AgZn$_2$ in P6$_3$/mmc, #194 by PET-OMat-S (machine-learned potential) -> mean atomic volume 15.7 Å³/atom
Cs$_2$CaI$_4$ in I4/mmm, #139 by PBEsol -> mean atomic volume 49.4 Å³/atom
LaNdAl$_2$O$_2$Se$_4$ in Cm, #8 by MACE-MPA-0 (machine-learned potential) -> mean atomic volume 19.0 Å³/atom
CoCu in Pmma, #51 by PBEsol -> mean atomic volume 10.9 Å³/atom